DFT results

Task: estimate the r2SCAN meta-GGA result for Zr2Pt2AlBi in I-42d.
Answer: shear modulus of elasticity 61.9 GPa, elastic modulus 161 GPa, negative ratio of transverse to axial strain 0.30, ρ 10.4 g/cm³, bulk modulus 135 GPa and Ranganathan–Ostoja-Starzewski anisotropy index 0.05

Q: What does r2SCAN+rVV10 give for K2WSe4 (potassium tetraselenotungstate) in No. 62?
A: The E_hull is 0.0 meV atom⁻¹, the E_coh is 3.95 eV per atom, the ρ is 4.45 g/cm³ and the ΔE_f with SOC is -0.940 eV per atom.

Task: estimate the r2SCAN+rVV10 result for La6SiP2S3 in No. 12.
Answer: real permittivity ε′ at 633 nm 4.2 and ε_2 at 633 nm 4.2

Task: estimate the r2SCAN+rVV10 result for Mo2WTe4Se2 in No. 187.
Answer: E_hull 42 meV atom⁻¹, E_coh 4.35 eV per atom, ρ 7.81 g/cm³ and ΔE_f with SOC -0.352 eV per atom

Q: What does r2SCAN meta-GGA give for Hf2ZrRh3 in P-3m1?
A: The electronic density of states at the Fermi level N(E_F) is 0.76 per eV per atom.

Task: estimate the r2SCAN+rVV10 result for Na2Pb3PuS6 in C2/m.
Answer: absolute value of the spin moment μ_S at the Pu site (SOC included) 3.85 μB

Q: What does r2SCAN meta-GGA give for Ta4Zr2C3As3 in No. 15?
A: The ΔE_f is -0.86 eV per atom.

Q: What does r2SCAN meta-GGA give for Ni8Fe in No. 139?
A: The Fe local moment is 3.11 μB.